DFT results

Crystal, Space group, Case, Theory, Remark, Result
Cd2GeSe4, Aem2, -, rev-vdW-DF2, -, density of states within about 0.4 eV of the Fermi level 0.103 states/eV per atom
Zr8In4Cd3Ga, I4/mmm, uniaxial [001] strain of -1.5%, SCAN, -, density of states within about 0.4 eV of the Fermi level 0.672 states/eV per atom
Ag2PdAuSn2, P4/nmm, with the lattice vectors of Cu2PdAuSn2, r²SCAN, -, density of states within about 0.4 eV of the Fermi level 0.294 states/eV per atom
Ag5Al6, Immm, -, LDA, -, density of states within about 0.4 eV of the Fermi level 0.340 states/eV per atom
Zr2WReS8, Pmm2, -, vdW-DF3-opt2, -, density of states within about 0.4 eV of the Fermi level 0.434 states/eV per atom
Zr2TeSe, P2_1/m, -, r²SCAN, -, density of states within about 0.4 eV of the Fermi level 0.509 states/eV per atom; energy relative to the Pmc21 order -5.532 meV/atom
Zr3As4, I-43d, -, LDA, -, density of states within about 0.4 eV of the Fermi level 0.263 states/eV per atom
Mo3AlC2 MAX phase, -, with the lattice vectors of Mo3GaC2, SOGGA, -, density of states within about 0.4 eV of the Fermi level 0.683 states/eV per atom
Pb6Ge3Si5, R3m, -, r²SCAN, -, density of states within about 0.4 eV of the Fermi level 0.213 states/eV per atom
Zr5Sb4, P6_3/mcm, biaxially strained by -2% in the (11-20) plane, r²SCAN, -, "density of states within about 0.4 eV of the Fermi level 0.551 states/eV per atom; mean in-plane stress, positive in tension -4.116 GPa"
Rh6CuNiAl4, I4/mmm, -, r²SCAN, -, density of states within about 0.4 eV of the Fermi level 0.505 states/eV per atom; spin polarisation near the Fermi level -22.44 %; largest spin moment on one atom 1.091 μB
Pb3SnHg2Te6, Cmmm, -, BLYP, -, density of states within about 0.4 eV of the Fermi level 0.359 states/eV per atom
HfZr6In, Amm2, uniaxial [001] strain of -0.8%, PBEsol, -, "density of states within about 0.4 eV of the Fermi level 1.212 states/eV per atom; energy relative to the unstrained cell 0.371 meV/atom; uniaxial stress, positive in tension -0.832 GPa"
Ti3AlN2, P63/mmc, -, PBEsol+SOC, -, density of states within about 0.4 eV of the Fermi level 0.462 states/eV per atom
Cd2SnGeAs4, Ama2, -, PBEsol, -, density of states within about 0.4 eV of the Fermi level 0.212 states/eV per atom; energy relative to the I-42m order 25.76 meV/atom
W4Te7S, Pm, biaxially strained by +0.75% in the (001) plane, HSEsol, -, density of states within about 0.4 eV of the Fermi level 0.152 states/eV per atom
Ca3Zn2Ga, P-3m1, biaxially strained by +0.5% in the (10-10) plane, PBEsol, -, "density of states within about 0.4 eV of the Fermi level 0.570 states/eV per atom; energy relative to the unstrained cell 0.159 meV/atom; mean in-plane stress, positive in tension 0.399 GPa"
Lu3IrCo2, P-3m1, -, r²SCAN, -, density of states within about 0.4 eV of the Fermi level 0.428 states/eV per atom; spin polarisation near the Fermi level -3.61 %; largest spin moment on one atom 1.271 μB
Ba4Ir4Ga2SiGe, I4mm, -, HSE06, -, density of states within about 0.4 eV of the Fermi level 0.487 states/eV per atom
TaGa2O4, Imma, -, PBEsol, -, density of states within about 0.4 eV of the Fermi level 0.211 states/eV per atom
Fe2BC, P-6m2, on the lattice of Ru2BC, PBEsol, -, density of states within about 0.4 eV of the Fermi level 0.768 states/eV per atom; spin polarisation near the Fermi level -1.03 %; largest spin moment on one atom 0.655 μB
FePdPt2Ni4, P-4m2, -, mBEEF, -, density of states within about 0.4 eV of the Fermi level 0.775 states/eV per atom; spin polarisation near the Fermi level -59.81 %; largest spin moment on one atom 3.249 μB
Sc4CSeS2, Fmmm, -, r²SCAN, -, density of states within about 0.4 eV of the Fermi level 0.361 states/eV per atom
Ir3Cd7, Im-3m, -1.5% biaxial strain in the (111) plane, r²SCAN, -, "density of states within about 0.4 eV of the Fermi level 0.469 states/eV per atom; energy relative to the unstrained cell 2.775 meV/atom; mean in-plane stress, positive in tension -1.305 GPa"
NiIrGe2, P21/c, -0.75% biaxial strain in the (001) plane, r²SCAN, -, "density of states within about 0.4 eV of the Fermi level 0.304 states/eV per atom; energy relative to the unstrained cell 1.257 meV/atom; mean in-plane stress, positive in tension -1.842 GPa"
SrWO3, Pm-3m, -, optB88-vdW, -, density of states within about 0.4 eV of the Fermi level 0.332 states/eV per atom
NbNi3Si2, C2/m, -, HISS, -, density of states within about 0.4 eV of the Fermi level 0.382 states/eV per atom
PuSn2, Cmmm, -, PBEsol, -, density of states within about 0.4 eV of the Fermi level 2.304 states/eV per atom; largest spin moment on one atom 5.153 μB
CoPtRu6Si8, Pm, -, r²SCAN, -, density of states within about 0.4 eV of the Fermi level 0.474 states/eV per atom; spin polarisation near the Fermi level -9.77 %; largest spin moment on one atom 0.747 μB
MnFeCo20Pt2, Amm2, -, BEEF-vdW, -, density of states within about 0.4 eV of the Fermi level 1.067 states/eV per atom; spin polarisation near the Fermi level -46.67 %; largest spin moment on one atom 2.709 μB
indium(I) selenide, Pnnm, -, r²SCAN, -, density of states within about 0.4 eV of the Fermi level 0.285 states/eV per atom
Ag3Te6BrCl2, P1, under 6 GPa, HSE06, "doubtful: the average over energy may be far from the value at the Fermi level itself, and can even change the other way", density of states within about 0.4 eV of the Fermi level 0.155 states/eV per atom